Calculated properties

We ran DFT-PBE on Hf3ZrPt4Ge4 (No. 215) (remark: doubtful: it includes the strain energy of another functional's geometry) and found that its formation energy is -0.94 eV/atom. We ran r2SCAN+rVV10 on ordered InP0.5Sb0.5 (No. 156) (remark: doubtful: it includes the strain energy of another functional's geometry) and found that its formation energy is -0.20 eV/atom. When Ca4Cl5F3 (No. 215) is calculated with DFT (r2SCAN) (remark: doubtful: it includes the strain energy of another functional's geometry), the formation energy is -3.08 eV/atom. We ran PET-OMat-S (machine-learned potential) on AlB2-type YB2 and found that its formation energy is -0.57 eV/atom. When TaWN2 (No. 187) is calculated with PET-MAD-S 1.6 (machine-learned potential), the formation energy is -0.72 eV/atom. We ran DFT (LDA) on AlIn2GaTe2Se2 (C2) (remark: doubtful: it includes the strain energy of another functional's geometry) and found that its formation energy is -0.24 eV/atom. We ran PBE+D3(BJ) on a sheet of WO2 (R3m) (1 layer) and found that its formation energy is -1.84 eV/atom. When W2MoTaN4 (P3m1) is calculated with SevenNet-0 (machine-learned potential), the formation energy is -0.47 eV/atom. When LaYZr2O7 (No. 74) is calculated with DFT-PBE, the formation energy is -3.49 eV/atom. When Bi5SbSe4Te5 (No. 156) is calculated with r2SCAN+D3(BJ), the formation energy is -0.30 eV/atom. When Cs2SnI6 double perovskite is calculated with BLYP, the formation energy is -0.98 eV/atom. We ran DFT-PBEsol on SnGeBi2Sb2Te8 (No. 12) and found that its formation energy is -0.04 eV/atom. We ran r2SCAN+rVV10 on ordered Ge0.7Si0.3 (No. 44) (remark: doubtful: it includes the strain energy of another functional's geometry) and found that its formation energy is 0.01 eV/atom. When TiIrSi2 (No. 26) is calculated with DFT-PBE, the formation energy is -0.53 eV/atom. When HgZnSeTe (No. 160) is calculated with DFT (LDA), the formation energy is -0.26 eV/atom. When Sb4S3Te2Se (Pm) is calculated with r2SCAN+D3(BJ), the formation energy is -0.25 eV/atom.